Ti$_{5}$Ga$_{4}$ (P6$_{3}$/mcm, No. 193), $\mathrm{V_{Ga}}^{×}$ center (8-fold site), simulation box of 36 atoms by DFT (r2SCAN) -> mean outward NN displacement Δr around the defect -0.076 Å, maximum displacement of a host atom from its unrelaxed position 0.089 Å